DFT results

We ran MS-B86bl on Fe6WMoSi4 (I4/mmm, no. 139) and found that its ΔEf is -0.3 eV/atom. We ran hybrid DFT (HSE06) on CsKCdO2 (C2/m) and found that its ΔEf is -1.0 eV/atom. We ran DFT (r2SCAN) on BiAgK2Rb3Sb (R3m, no. 160) and found that its ΔEf is -0.5 eV/atom. When Al4NbSc (F-43m, no. 216) is calculated with RPA@r²SCAN, the ΔEf is -0.4 eV/atom. We ran DFT (PBEsol) on Sn3Ge8Si (P3m1) and found that its ΔEf is 0.1 eV/atom. When SnSc2Te4 (R-3m) is calculated with r²SCAN+SOC (remark: doubtful: it includes the strain energy of another functional's geometry), the ΔEf is -1.0 eV/atom. When ScSrCsI6 (P312, no. 149) is calculated with DFT (r2SCAN), the ΔEf is -1.8 eV/atom. We ran MS2 on AlZnCa (P4/nmm, no. 129) (remark: doubtful: it includes the strain energy of another functional's geometry) and found that its ΔEf is -0.2 eV/atom. When ZrSrSi2O7 (C2, no. 5) is calculated with DFT (PBEsol), the ΔEf is -3.1 eV/atom. When AlAg3 (P63/mmc, no. 194) is calculated with hybrid DFT (HSE06), the ΔEf is 0.0 eV/atom. We ran SCAN+rVV10 on Zn4S2SeTe (P4mm, no. 99) (remark: doubtful: the cell isn't fully relaxed) and found that its ΔEf is -0.5 eV/atom. When Hg2CdSTe2 (P3m1, no. 156) is calculated with DFT (r2SCAN), the ΔEf is -0.3 eV/atom. We ran hybrid DFT (HSE06) on CuPt5 (P-62m, no. 189) and found that its ΔEf is 0.0 eV/atom. When Zn2HgMgSe4 (I-42m, no. 121) is calculated with PET-OMat-S+D3(BJ) (machine-learned potential), the ΔEf is -0.7 eV/atom. When SrNiSn3 (I4mm) is calculated with hybrid DFT (HSE06), the ΔEf is -0.4 eV/atom. When Ti3Ta (I4/mmm, no. 139) is calculated with RPA@r²SCAN, the ΔEf is 0.1 eV/atom. We ran DFT (PBEsol) on titanium monoaluminide (Pmma, no. 51) and found that its ΔEf is -0.4 eV/atom. When TiAl (δ) is measured, the formation enthalpy is -73.9 kJ/mol. When HfTiCN (Pmm2, no. 25) is calculated with hybrid DFT (HSE06) (remark: doubtful: it includes the strain energy of another functional's geometry), the ΔEf is -0.8 eV/atom. When CdPSe3 (R-3, no. 148) is calculated with DFT (LDA), the ΔEf is -0.3 eV/atom. We ran DFT (PBEsol) on HfTiGe2O8 (Cmmm) and found that its ΔEf is -2.5 eV/atom. When V3Mo3Si2 (R32) is calculated with LAK, the ΔEf is -0.5 eV/atom. When In3Al2GaP5Bi (Cm, no. 8) is calculated with MS-PBEl (remark: doubtful: it includes the strain energy of another functional's geometry), the ΔEf is -0.3 eV/atom. We ran MS0 on Nb2FePb3O9 (P-3m1, no. 164) (remark: doubtful: it includes the strain energy of another functional's geometry) and found that its ΔEf is -1.9 eV/atom. We ran PET-MAD-S 1.6 (machine-learned potential) on PdCuY2 (Fm-3m, no. 225) and found that its ΔEf is -0.6 eV/atom.